## IrGa2Al6 (space group P-62m, hexagonal)
HSE06 results
remark: without LO-TO splitting
ω_max(Γ): 335 cm^-1

## Mg4La2NdPd4 (space group Immm, orthorhombic)
MACE-MPA-0 (machine-learned potential) results
remark: without LO-TO splitting
ω_max(Γ): 242 cm^-1